compound, space group, system, method, remark, result
ZnInGaO4, R3m, Rh on Zn's site, HSE06, -, "distance from the Rh atom to its nearest neighbour, O (charge 0) 2.08 Å; displacement of the Rh atom from the lattice site (charge 0) 0.28 Å"
α-cristobalite SiO2(101) with 4.9 single silanols per nm², -, "reaction O-H* + SiH3(NiPr2) → O-SiH2(NiPr2)* + H2 (first ligand exchange), 1.63 nm² cell", r²SCAN+rVV10, not checked against measurements, "adsorption energy before reaction (negative if bound) -0.87 eV; reaction energy (from the separated reactants to the separated products) -1.53 eV; reaction energy (from the separated reactants to the separated products, at the best site found) -1.62 eV; reaction energy (from the separated reactants to the adsorbed products, before desorption) -1.60 eV; desorption energy of the gaseous product 0.07 eV"